compound  system  method  remark  outward translational energy of desorbed AlF (estimated, 2.57 eV recoil) [eV]  outward translational energy of desorbed AlF (estimated, 2.711 eV recoil) [eV]  outward translational energy of desorbed AlF (estimated, 3.519 eV recoil) [eV]
initially bare Al(111), then modified (added F: 1.2 per nm²)  recoil ejection of AlF from the surface, kick along the outward normal to the group AlF as a whole, which has 6 Al-Al bonds to the surface and whose Al lies 1.69 Å below the highest atom, 0.83 nm² cell at 0 K  r²SCAN molecular dynamics  not checked against measurements  0.01  0.15  1.01